Crystal	System	Method	Remark	Result
bare silicon (001) wafer surface, 2×1 reconstructed	reaction SiH2Cl2(g) → SiHCl2* + H* (dissociative adsorption) at facing atoms of two dimer rows (bare Si and bare Si), surface cell area 2.36 nm²	RPBE//r2SCAN+rVV10	not checked against measurements	pre-reaction adsorption energy, negative when bound 0.42 eV
amorphous SiO2 with 4.1 OH per nm²	etch step (*O)3SiF + H2O(g) → (*O)2SiF(OH) + *OH (H2O breaking the Si-O back bond), at a site where one Si atom starts bonded to F at 1.59, O at 1.60, O at 1.63, O at 1.63 Å, 1.45 nm² cell	ωB97M-V//r2SCAN+rVV10 with a CCSD(T) cluster correction	not checked against measurements; one patch of a glass that a learned potential made; one site of one small amorphous model; the reference surface relaxed to a lower form; the surface is metastable, as it has a lower form	binding energy of the reactant on the surface before reaction (negative if bound) -0.71 eV; ΔE_rxn (separated reactants → product) -1.13 eV